DFT results

## amorphous ternary oxide containing gallium and zinc in a mole ratio of 1 to 2, Zn atom (bonded to 5 O; 3.83 Å from the defect) at an O vacancy (charge +2; the missing O was bonded to 1 Ga and 3 Zn; nearest metals Ga at 2.1 Å, Zn at 2.3 Å, Zn at 2.4 Å, Zn at 2.5 Å and Zn at 3.2 Å)
r2SCAN results
remark: not checked against measurements; a learned potential made the glass; without the cell's charged background, about 0.2 eV higher per unit of positive charge; with the core hole its sign may differ
ΔE<sub>B</sub>(Zn 1s, initial state) with respect to the pristine-film Zn average: 0.04 eV
initial-state Zn 1s core-level binding energy shift relative to the same atom in the defect-free structure: 0.06 eV

## amorphous InGaZnO<sub>4</sub> quenched at 270 K/ps, Zn atom (bonded to 4 O; 2.47 Å from the defect) at two interstitial H from a split H2 (charge 0; as one H on metal and a hydroxyl; the metals nearest to either H are Zn at 1.7 Å, In at 2.1 Å, Zn at 2.5 Å, Zn at 2.5 Å and In at 2.7 Å)
r2SCAN results
remark: not checked against measurements; a learned potential made the glass; with the core hole its sign may differ
ΔE<sub>B</sub>(Zn 1s, initial state) with respect to the pristine-film Zn average: 0.07 eV
initial-state Zn 1s core-level binding energy shift relative to the same atom in the defect-free structure: 0.52 eV

## non-crystalline In–Ga–Zn oxide with [In]:[Ga]:[Zn] = 1:1:4, Zn atom (bonded to 4 O; 3.88 Å from the defect) at an O vacancy (charge 0; the missing O was bonded to 4 Zn; nearest metals Zn at 1.6 Å, Zn at 1.9 Å, Zn at 1.9 Å, Zn at 3.0 Å and In at 3.6 Å)
r2SCAN results
remark: not checked against measurements; a learned potential made the glass; with the core hole its sign may differ
ΔE<sub>B</sub>(Zn 1s, initial state) with respect to the pristine-film Zn average: 0.06 eV
initial-state Zn 1s core-level binding energy shift relative to the same atom in the defect-free structure: -0.15 eV

## non-crystalline In–Ga–Zn oxide with [In]:[Ga]:[Zn] = 1:3:6, Zn atom (bonded to 5 O; 3.44 Å from the defect) at interstitial H (charge -1; as H on metal; nearest metals Zn at 1.6 Å, In at 2.2 Å, Zn at 2.6 Å, Ga at 2.7 Å and Ga at 3.1 Å)
r2SCAN results
remark: not checked against measurements; a learned potential made the glass; usually not the lowest form at this charge; includes a lasting rearrangement of the glass; without the cell's charged background, about 0.2 eV higher per unit of positive charge; with the core hole its sign may differ
ΔE<sub>B</sub>(Zn 1s, initial state) with respect to the pristine-film Zn average: -0.12 eV
initial-state Zn 1s core-level binding energy shift relative to the same atom in the defect-free structure: -0.02 eV

## amorphous ternary oxide containing gallium and zinc in a mole ratio of 1 to 1, Zn atom (bonded to 3 O and 1 H; to 4 O without the defect; 1.88 Å from the defect) at an O vacancy holding one H (charge -1; as H on metal; the missing O was bonded to 1 Ga and 2 Zn; nearest metals Ga at 1.7 Å, Zn at 2.0 Å, Zn at 2.3 Å, Zn at 2.8 Å and Ga at 3.6 Å)
r2SCAN results
remark: not checked against measurements; a learned potential made the glass; it may ionize in a larger cell; metals trap two of the electrons; without the cell's charged background, about 0.2 eV higher per unit of positive charge; with the core hole its sign may differ
ΔE<sub>B</sub>(Zn 1s, initial state) with respect to the pristine-film Zn average: 0.34 eV
initial-state Zn 1s core-level binding energy shift relative to the same atom in the defect-free structure: 1.15 eV

## amorphous ternary oxide containing gallium and zinc in a mole ratio of 1 to 5, Zn atom (bonded to 4 O; 2.50 Å from the defect) at an O vacancy holding two H (charge +2; as one H on metal and a hydroxyl; the missing O was bonded to 4 Zn; nearest metals Zn at 1.9 Å, Zn at 1.9 Å, Zn at 2.3 Å, Zn at 2.9 Å and Zn at 3.1 Å)
r2SCAN results
remark: not checked against measurements; a learned potential made the glass; without the cell's charged background, about 0.2 eV higher per unit of positive charge; with the core hole its sign may differ
ΔE<sub>B</sub>(Zn 1s, initial state) with respect to the pristine-film Zn average: 0.71 eV
initial-state Zn 1s core-level binding energy shift relative to the same atom in the defect-free structure: 0.67 eV